DFT results

- C26H26Br2N2S3 [P-1, #2]: HISS+SOC (remark: doubtful) hole mass (harmonic mean over directions) 7.294 m_e
- YScAl2N4 [I-4m2]: GGA-PBEsol hole mass (harmonic mean over directions) 0.431 m_e, median energy of the optical transitions 5.980 eV
- Sr2CuAuO4 [C2/m]: r²SCAN (remark: doubtful: two programs disagree under PBEsol) hole mass (harmonic mean over directions) 2.040 m_e
- C24H16S2 [P2_1/c, #14], under 1 GPa: rVV10 hole mass (harmonic mean over directions) 1.979 m_e
- C9H5N [P-1, #2], biaxially strained by +1.5% in the (001) plane: r2SCAN+rVV10 (remark: doubtful) hole mass (harmonic mean over directions) 2.643 m_e
- r-BN [R3m], +3% shear strain between [1-100] and [11-20]: LDA (remark: doubtful) hole mass (harmonic mean over directions) 0.895 m_e
- Cu2AgPSe4 [P-42m, #111]: TASK hole mass (harmonic mean over directions) 0.840 m_e
- LaInS2 (lanthanum indium sulfide) [R-3m, #166], under 1 GPa: MS2 hole mass (harmonic mean over directions) 0.383 m_e